First-principles data

[r²SCAN] O vacancy with added H near the amorphous La₂O₃/amorphous SiO₂ interface, 6.0 angstroms inside the SiO₂ (amorphous) from interface 1 (remark: one site in one model; includes a wider rearrangement of the stack; not checked against measurements): binding energy (positive if bound) relative to interstitial H 3.5 Å into the amorphous SiO2 (Fermi level at the CBM of amorphous La2O3) = 0.16 eV